When the (1 1 1) facet of LiRuIn2 [Fm-3m, no. 225] is calculated with PBEsol, the work function φ is 3.54 eV.
We ran r2SCAN on the (221) surface of Heusler Rh2MnSn [Fm-3m] and found that its work function φ is 4.26 eV.
We ran r2SCAN on the (111) surface of Sm3Ga2Sn3 [Cmcm] and found that its work function φ is 4.09 eV.
When the (1 0 0) facet of Ho5Tl2Sb2 [Cmce, no. 64] is calculated with r2SCAN, the work function φ is 4.11 eV.
We ran r2SCAN on the (1 0 0) facet of NdMg4Ga2 [P4_2/mnm, no. 136] and found that its work function φ is 3.90 eV.
When the (1 1 2) facet of CaCuCd2 [Cmcm, no. 63] is calculated with r2SCAN, the work function φ is 3.61 eV.
We ran r2SCAN on the (11-20) facet of MnCoGa [P-3m1, no. 164] and found that its work function φ is 4.64 eV.
When the (0 0 1) facet of LaAg8Al4 [I4/mmm, no. 139] is calculated with r2SCAN, the work function φ is 4.06 eV.